Crystal & Space group & System & Functional & Remark & Result & measured \\
\hline
V-Cu-Al compound VCu$_5$Al$_2$ & Pmmm, #47 & neutral v$_\text{Al}$ defect (site 2 of 2), 32-atom cell, μ$_i$ = μ$_i$(pure element) & r2SCAN & - & E$_f$ 2.46 eV & - \\
Ca4Pd4AsP3 & Fmm2 & - & r2SCAN & - & calculated bandgap energy 0.00 eV & - \\
CeCoSi2 & Cmcm & - & PBEsol & doubtful: two programs disagree under PBEsol & electronic density of states near the Fermi level (within about 0.4 eV) 1.372 states/eV per atom & - \\
Zr4BN2 & P21/m & neutral N interstitial, 28-atom cell & r2SCAN+D3(BJ)-ATM+SOC & - & electronic density of states near the Fermi level (within about 0.4 eV) 0.354 states/eV per atom & - \\
indium selenide In$_8$Se & I4/mmm, #139 & - & PBEsol & - & electronic density of states near the Fermi level (within about 0.2 eV) 0.457 states/eV per atom & - \\
cesium tin antimonide CsSnSb & C2/m, #12 & - & vdW-DF3-opt1 & doubtful: it includes the strain energy of another functional's geometry & formation enthalpy -0.40 eV atom⁻¹ & - \\
Co-Pd compound Co$_{13}$Pd & Cm, #8 & neutral V$_\text{Co}$ defect (site 1 of 13), Pd-rich limit, 42-atom supercell & HSE06 & doubtful: it includes the strain energy of another functional's geometry & E$_f$ 0.56 eV & - \\
copper nickel tin antimonide CuNi$_3$Sn$_2$Sb & Cm, #8 & (010) slab, 6.0-Å-thick slab & HSE06 & doubtful: it includes the strain energy of another functional's geometry & surface energy σ 1.28 J m⁻² & - \\
Rb$_4$SeTe & R$\bar{3}$m, #166 & (11$\bar{2}$0) slab, 11.6-Å-thick slab & PBEsol & - & ionization potential 3.50 eV & - \\
Sn$_2$Ge$_3$SeTe$_4$ & Imm2, #44 & (100) slab, 8.4-Å-thick slab & LDA & - & conduction band minimum below the vacuum level 4.27 eV & - \\
yttrium palladium phosphide YPd$_4$P$_2$ & P4$_2$/mnm, #136 & neutral Y$_\text{i}$ defect, 28-atom cell, μ$_i$ = μ$_i$(pure element) & MS1 & doubtful: it includes the strain energy of another functional's geometry & E$_f$ 3.20 eV & - \\
Cr$_4$AuGeC$_2$ & P$\bar{6}$m2, #187 & - & MACE-MPA-0 (machine-learned potential) & - & lowest optical phonon frequency at Γ (imaginary shown as negative) 46.99 cm⁻¹ & - \\
rock-salt PbTe & Fm-3m & (110) surface, 9.1 Å film & PBEsol & - & conduction band minimum below the vacuum level 3.93 eV & PbTe (Fm-3m): electron affinity = 4.6 eV \\
YPt2Si & Pnma & Ge substituting for Si, 1 in 8 & PBEsol & - & energy of substitution 0.59 eV & - \\
copper palladium oxide Cu$_4$PdO$_8$ & F$\bar{4}$3m, #216 & - & MACE-MPA-0 (machine-learned potential) & - & formation enthalpy -0.36 eV atom⁻¹ & - \\
Mg-La-Zn compound Mg$_2$LaZn$_3$ & P6/mmm, #191 & Cd$_\text{Mg}$ defect, 1 of 12 replaced & r2SCAN & - & electronic density of states near the Fermi level (within about 0.4 eV) 0.402 states/eV per atom & - \\
Dy-Co-In compound DyCoIn$_5$ & P4/mmm, #123 & Cd$_\text{In}$ defect (12-fold site), 1 of 20 replaced & PBEsol & doubtful & total spin magnetic moment of the cell 18.37 μ_B & - \\
scandium gold silicide ScAu$_2$Si & Cmcm, #63 & (110) slab, 11.1-Å-thick slab & PBEsol & - & electronic density of states near the Fermi level (within about 0.2 eV) 0.522 states/eV per atom & - \\
Y-Ru-In compound Y$_6$RuIn$_2$ & P31m, #157 & Gd$_\text{Y}$ defect (14-fold site), 1 of 18 replaced & PBEsol & - & energy of substitution 0.00 eV & - \\
Pt3Ni3Ge4 & Amm2 & neutral Ge vacancy (next to 4 Ni and 4 Pt), 30-atom cell & r2SCAN & - & average outward displacement of the defect's nearest neighbors 0.003 Å; largest displacement magnitude among host-lattice atoms 0.124 Å & - \\
hafnium zirconium molybdenum silicide HfZr$_3$Mo$_4$Si$_4$ & Pm, #6 & - & SevenNet-l3i5 (machine-learned potential) & - & compression modulus 156 GPa & - \\
Cd3ZnS3Te & P3m1 & - & HSE06 & - & cell volume per atom 26.3 Å³/atom & - \\
C15 TmIr$_2$ & - & Ca$_\text{Tm}$ defect, 1 of 8 replaced & PBEsol & - & energy of substitution 0.72 eV & - \\
Au-Ag compound Au$_2$Ag & Cmcm, #63 & (100) slab, 4.1-Å-thick slab & WC & - & WF 4.91 eV & - \\